Computed values

(NH4)2(Br3)Br in P-42m
functional: r²SCAN
electronic permittivity by r2SCAN: 3.47

BiAuS2 in P3121
functional: HSE06
calculated least direct gap: 1.61 eV

CsLuI2Cl2 in P2/c
functional: HSE06
calculated band gap: 4.7 eV

hexagonal LuAlO3 (lutetium aluminum oxide) in #194
functional: HSE06
calculated least direct gap: 5.68 eV